- ordered Sc0.5In0.5N (space group P4/mmm), under uniaxial strain of -3% in the [110] direction: HSEsol calculated band gap 1.7 eV
- KLaZr2Se6 (space group P4/mmm), at a pressure of 3 GPa: DFT (PBEsol) calculated band gap 0.0 eV